one Cu atom coadsorbed with 0.25 monolayer of O on Rh(111)
functional: r2SCAN+rVV10
remark: not checked against measurements; the program warned about an electronic state; the slab's magnetism may be an artefact; the added element's arrangement is assumed
minimum activation energy for surface diffusion by hopping: 0.489 eV

single Mo adatom on a coherently strained Zn bilayer on a substrate of Cu(100)
functional: r2SCAN+rVV10
remark: not checked against measurements; the search for paths was incomplete; a lower site may have been missed; the adatom is metastable, as it's lower once it enters or rearranges the surface; it may sink or react before it hops; a saddle lies slightly off the traced path; the adatom is partly embedded, or the surface buckles under it; probably depends on the cell's size; functionals disagree on its spin; the added element's arrangement is assumed
minimum activation energy for surface diffusion by hopping: 0.195 eV
activation energy for adatom hopping in the second easiest direction: 0.352 eV
exchange diffusion barrier with a surface atom: 0.099 eV

one V adatom on O/TiN(111) (θ_O = 1 ML, O on the sites of the next N layer)
functional: RPBE
remark: the same calculation in r2SCAN+rVV10 missed its lab check on barriers; functionals disagree on its spin; an idealized termination
minimum activation energy for surface diffusion by hopping: 0.823 eV